At the PBEsol level, CaO$_2$ [Immm] shows a lowest optical phonon at the zone centre (negative if imaginary) of 222.7 cm⁻¹, a mean lattice thermal conductivity at 300 K of 10.59 W/(m K) and a mean lattice thermal conductivity at 300 K with a single isotope of each element of 10.67 W/(m K).
At the PET-OMat-S (machine-learned potential) level, MgRhCuSn [F$\bar{4}$3m] shows a lowest optical phonon at the zone centre (negative if imaginary) of 95.48 cm⁻¹.
At the HSE06 level, SrMo$_2$Si$_2$C [P4/mmm] (applied [100]–[001] shear of +3.6%) shows a lowest optical phonon at the zone centre (negative if imaginary) of 138.6 cm⁻¹.
At the HSE06 level, Mn$_6$N [P$\bar{3}$1m] ((0001) in-plane biaxial strain of -0.8%) shows a lowest optical phonon at the zone centre (negative if imaginary) of 170.9 cm⁻¹.
According to PBEsol, rock-salt InTe ((111) in-plane biaxial strain of +2.4%) has a lowest optical phonon at the zone centre (negative if imaginary) of 82.55 cm⁻¹.
According to r²SCAN, Cd3HgZn3Te7 [R3m] has a lowest optical phonon at the zone centre (negative if imaginary) of 16.10 cm⁻¹.
According to r²SCAN, ordered Cd$_{0.75}$Hg$_{0.25}$Se [P3m1] has a lowest optical phonon at the zone centre (negative if imaginary) of 21.45 cm⁻¹, a mean lattice thermal conductivity at 300 K of 1.853 W/(m K), a lattice thermal conductivity across the c axis at 300 K of 2.088 W/(m K), a lattice thermal conductivity along the c axis at 300 K of 1.383 W/(m K) and a mean lattice thermal conductivity at 300 K with a single isotope of each element of 1.874 W/(m K).
According to PET-OMat-S (machine-learned potential), CoRuAg [I4mm] has a lowest optical phonon at the zone centre (negative if imaginary) of 101.5 cm⁻¹.
At the HSE12 level, W$_2$GaC [P6$_3$/mmc] shows a lowest optical phonon at the zone centre (negative if imaginary) of 61.62 cm⁻¹.
At the PBEsol level, BaCa$_2$S$_3$ [Immm] shows a lowest optical phonon at the zone centre (negative if imaginary) of -64.06 cm⁻¹, a mean electronic relative permittivity of 5.020 and a long-wavelength refractive index (mean over directions) of 2.241.
According to r²SCAN+D3(BJ), LiHgBr3 [C2/m] (+1% biaxial strain in the (001) plane) has a lowest optical phonon at the zone centre (negative if imaginary) of 12.01 cm⁻¹.
At the HSE06 level, PtNiGeSi [Pmm2] (at p = 2.5 GPa) shows a lowest optical phonon at the zone centre (negative if imaginary) of 129.5 cm⁻¹.
According to r²SCAN, Cs2Li2SnO4 [C2/m] (on the lattice of Rb2Li2SnO4) has a lowest optical phonon at the zone centre (negative if imaginary) of 73.05 cm⁻¹, a mean electronic relative permittivity of 3.837 and a long-wavelength refractive index (mean over directions) of 1.959.
According to HSE06, NbOsAs [F$\bar{4}$3m] has a lowest optical phonon at the zone centre (negative if imaginary) of 208.4 cm⁻¹.
At the r²SCAN level, La$_2$ZnHfO$_6$ [R$\bar{3}$] (cell parameters taken from La$_2$ZnPtO$_6$) shows a lowest optical phonon at the zone centre (negative if imaginary) of 21.32 cm⁻¹, a mean electronic relative permittivity of 4.681, a long-wavelength refractive index (mean over directions) of 2.163 and a birefringence (extraordinary less ordinary index) of -0.115.
According to r²SCAN, Rb$_2$LiTlCl$_6$ [Fm$\bar{3}$m] (cell parameters taken from Cs$_2$LiTlCl$_6$) has a lowest optical phonon at the zone centre (negative if imaginary) of -33.74 cm⁻¹, a mean electronic relative permittivity of 3.009, a long-wavelength refractive index (mean over directions) of 1.735 and a birefringence (extraordinary less ordinary index) of 0.000.